Calculated properties

rev-vdW-DF2 gives NH adsorbed on TiN(111), with a full layer of NH in the places of the next N (not dissociated, surface concentration 1.08E14 cm-2) (remark: an idealized termination; a bond of the surface opens) a shortest adsorbate–surface N–Ti distance of 1.72 angstrom.